r2SCAN run on Y2SiS(001) in I41/amd finished: E_surf = 0.79 J m⁻²
Boltzmann equation in the hybrid HSE06 run on LiNiRhF6 in P42nm finished: relative coherence contribution to the lattice thermal conductivity at 300 K (HSE06) = 6.13 %, mean phonon Γ/ω (HSE06, 300 K) = 2.9 %
r2SCAN run on Ti6C3O2 in C2/m finished: phonon-limited resistivity at 300 K along the most conductive direction (r2SCAN) = 24.59 micro-ohm cm
r2SCAN with the coupling to phonons run on Sc4Se3S in Cmmm finished: electronic heat capacity coefficient calculated with r2SCAN, after any correction for spin-orbit interaction = 14.67 mJ/(mol K²)